Simulation summary

We ran rev-vdW-DF2 on one Ni atom on free-standing pristine monolayer 1H-NbS2 (remark: the same calculation in r2SCAN+rVV10 missed its lab check) and found that its binding energy at the most stable site, relative to the free atom (positive = bound) is 4.58 eV, its saddle-point energy for passing through, measured from the free-atom limit is -2.15 eV, its relative energy of the deepest site (zero: Ni atom in its bulk) is 0.30 eV and its energy at the through-sheet saddle point with respect to bulk nickel is 2.73 eV. When Mg (single atom) / free-standing pristine 1L InSe is calculated with r2SCAN+rVV10 (remark: this method missed its lab check), the binding energy at the most stable site, relative to the free atom (positive = bound) is 0.87 eV and the relative energy of the deepest site (zero: Mg atom in its bulk) is 0.94 eV.